When Cd(Ca) (12-fold site) in Pd9Ca3B2Ge (P-3, trigonal) (1 out of 9) is calculated with SOGGA, the DOS near E_F (about ±0.4 eV) is 0.340 states/eV per atom.
When P substituting for N (site 3 of 3) in WMo4N5 (P-6m2) (1 in 20) is calculated with LDA, the DOS near E_F (about ±0.4 eV) is 0.534 states/eV per atom.
When a neutral Pt-on-Co antisite (site 1 of 2) in IrCo6Pt (P-6m2) (24-atom cell) is calculated with BEEF-vdW, the DOS near E_F (about ±0.4 eV) is 1.010 states/eV per atom, the DOS spin polarization near E_F is -33.81 %, the total magnetic moment per cell is 32.68 μB and the maximum site-projected spin moment is 1.765 μB.
When InPd3 (Pm-3m, cubic) is calculated with PBEsol, the DOS near E_F (about ±0.4 eV) is 0.757 states/eV per atom.
We ran r2SCAN on V(Al)^{×} (site 3 of 4) in Al5Fe (P21/m, monoclinic) (periodic cell with 36 atoms) and found that its DOS near E_F (about ±0.4 eV) is 0.360 states/eV per atom.
When Au3Ba2 (R-3m, rhombohedral) is calculated with r2SCAN, the DOS near E_F (about ±0.4 eV) is 0.481 states/eV per atom.
When Cu5AuAg2In6Sn2 (Fmm2) is calculated with r2SCAN (remark: doubtful), the DOS near E_F (about ±0.4 eV) is 0.297 states/eV per atom.
When Rb substituting for Ba (site 2 of 2) in 9R-BaRuO3 (R-3m) (1 in 6) is calculated with r2SCAN+SOC, the DOS near E_F (about ±0.4 eV) is 0.582 states/eV per atom.
When V(Pd)^{×} in Pd12Mo (Im-3, cubic) (periodic cell with 26 atoms) is calculated with HISS, the DOS near E_F (about ±0.4 eV) is 0.571 states/eV per atom.
When HfWTi3C5 (R3m) is calculated with PBEsol, the DOS near E_F (about ±0.4 eV) is 0.253 states/eV per atom.
When MgPtPdGe (F-43m) is calculated with PBEsol, the DOS near E_F (about ±0.4 eV) is 0.452 states/eV per atom.
We ran PBEsol on Ir(Ti) in 1T-TiTe2 (P-3m1, trigonal) (1 out of 9) and found that its DOS near E_F (about ±0.4 eV) is 0.484 states/eV per atom.
When N(i)^{×} in V2Ti2C3N (R-3m, rhombohedral) (periodic cell with 32 atoms) is calculated with r2SCAN, the DOS near E_F (about ±0.4 eV) is 0.371 states/eV per atom.
When H(i)^{×} in RuYP (P-62m, hexagonal) (periodic cell with 27 atoms) is calculated with r2SCAN, the DOS near E_F (about ±0.4 eV) is 0.320 states/eV per atom.
We ran LDA on Cd(Ti) (6-fold site) in eta-carbide-type Cu2Ti4O (1 out of 16) and found that its DOS near E_F (about ±0.4 eV) is 1.018 states/eV per atom, its total magnetic moment per cell is 0.003 μB and its maximum site-projected spin moment is 0.000 μB.
When Nb(Zr) (site 3 of 3) in Zr3HfC2N2 (Pmm2, orthorhombic) (1 out of 12) is calculated with r2SCAN+SOC, the DOS near E_F (about ±0.4 eV) is 0.251 states/eV per atom.